With r2SCAN, we obtain for CrWMo7 (Fmm2) a formation energy of 0.06 eV per atom.
With PBEsol, we obtain for a neutral vacant tin site in SnSrS2 (Pmn21) (32-atom cell, from the pure elements) a formation enthalpy of 1.12 eV.
Calculations on La2AlGa (Cmcm) with r²SCAN+SOC yield a mean atomic volume of 25.8 Å³/atom.
Calculations on a neutral vacant vanadium site (site 3 of 3) in V5TaC6 (C2/m) (36-atom cell) with HISS yield a DOS within ~0.4 eV of E_F of 0.317 states/eV per atom.